crystal	symmetry	method	result
Mg2FeCoGe2 (magnesium iron cobalt germanide)	Ibam	r²SCAN+SOC	spin magnetisation 0.12 T
Ag3MnCl8 (silver manganese chloride)	C2/m	r²SCAN+U+rVV10	volume 23 Å³ per atom
C9H16CuN2O7	P-1	r²SCAN+rVV10	magnetisation 0.038 T
Br5Cl7Sn6	Amm2	r²SCAN+rVV10	band centre from the valence band top (filled shells, Cl 3p) -3.07 eV
La-Rh-Zn compound La5RhZn4	P4/mmm	r2SCAN	mean Bader charge (La) 1.17 e; mean Bader charge (Rh) -1.54 e; mean Bader charge (Zn) -1.08 e
NbCoB3 (niobium cobalt boride)	Cmcm	r2SCAN	interband ε2 (0.5 eV) 57; interband ε2 (0.75 eV) 42; interband ε2 (1 eV) 35; interband ε2 (1.25 eV) 28; interband ε2 (1.5 eV) 38; interband ε2 (2 eV) 26
SrOsO3 (strontium osmium oxide)	C2/m	r2SCAN	electron mass (at 9° from a) 1.7 m_e; electron mass (along b) 3.9 m_e; electron mass (at 9° from the normal to the ab plane) 6.7 m_e
TlFe2Cl8 (thallium iron chloride)	C2/m	r²SCAN+U+rVV10 shifted to the HSE06 gap	refractive index at 589 nm (along b) 2.05; refractive index at 589 nm (at 39° from c) 2.93; refractive index at 589 nm (at 28° from a) 3.41
La-Pd-Sn compound LaPd5Sn2	Immm	r2SCAN	states at the Fermi level 0.49 per eV per atom
Y-Co-Sn compound Y3Co8Sn4	P63mc	r2SCAN	bulk modulus 111 GPa
YTiAs2 (yttrium titanium arsenide)	R-3m	r2SCAN	interband ε2 (0.5 eV) 101; interband ε2 (0.75 eV) 24; interband ε2 (1 eV) 11; interband ε2 (1.25 eV) 9.4; interband ε2 (1.5 eV) 10; interband ε2 (2 eV) 12
ScPtSn	P-62c	r2SCAN	states at the Fermi level per eV per atom of its element (Sc 3d) 0.59; states at the Fermi level per eV per atom of its element (Pt 5d) 0.19; states at the Fermi level per eV per atom of its element (Sn 5s) 0.037; states at the Fermi level per eV per atom of its element (Sn 5p) 0.28
Nb-Ru-Zn compound Nb6RuZn	I4/mmm	r2SCAN	states at the Fermi level per eV per atom of its element (Nb 4d) 0.76; states at the Fermi level per eV per atom of its element (Ru 4d) 0.40; states at the Fermi level per eV per atom of its element (Zn 3d) 0.027
Mg3BiSb (magnesium bismuth antimonide)	P3m1	r²SCAN+rVV10	electrons per atom (filled shells, Sb 5p) 4.9; band centre from the valence band top (filled shells, Sb 5p) -2.62 eV
CaFS2Sc	P4/nmm	r2SCAN	distance to the next valence band 0.00 eV
SrSb2S4	P21/c	r²SCAN+rVV10 shifted to the HSE06 gap	refractive index at 589 nm (at 34° from c) 3.12; refractive index at 589 nm (along b) 3.25; refractive index at 589 nm (at 24° from a) 3.71
RbScGa2Cl6 (rubidium scandium gallium chloride)	R3	r²SCAN+rVV10	field gradient Vzz (Rb) 3.00 ×10²¹ V/m²; field gradient's asymmetry (Rb) 0.00; quadrupole coupling size (Rb) 9.67 MHz; highest NQR line (Rb) 4.84 MHz; field gradient Vzz (Sc) -0.127 ×10²¹ V/m²; field gradient's asymmetry (Sc) 0.00
Zr5In3S (zirconium indium sulfide)	P63/mcm	r2SCAN	shear modulus 70.2 GPa; Young's modulus 174 GPa; Poisson ratio 0.24; density 7.17 g/cm³; hydrostatic bulk modulus 111 GPa; universal anisotropy index 0.02
FeTiMoO6 (iron titanium molybdenum oxide)	P42nm	r²SCAN+U	mean Bader charge (Fe) 1.60 e; mean Bader charge (Ti) 2.41 e; mean Bader charge (Mo) 2.92 e; mean Bader charge (O) -1.16 e
Nb-Ni-Ir-Ga compound NbNiIrGa	I-4m2	r2SCAN	mean Bader charge (Nb) 1.34 e; mean Bader charge (Ni) -0.19 e; mean Bader charge (Ir) -1.43 e; mean Bader charge (Ga) 0.28 e
VMoPt2	Cmmm	r2SCAN	states at the Fermi level per eV per atom of its element (V 3d) 1.03; states at the Fermi level per eV per atom of its element (Mo 4d) 1.19; states at the Fermi level per eV per atom of its element (Pt 5d) 0.27
Ba2Ag4Sn3Ge	P-4m2	r2SCAN	width of hyperbolic range 0.00 eV; mean interband ε2 from 800 to 2500 nm 27
Cs2PbPuO6 (cesium lead plutonium oxide)	C2/m	r2SCAN	sizes of spin moments (with spin-orbit coupling, Pu) 1.08 μB
Sc-Ni-Bi compound Sc6NiBi2	P-62m	r2SCAN	resistivity times mean free path along worst axis 53.5 ×10⁻¹⁶ Ω m²; spin polarisation of current 65 %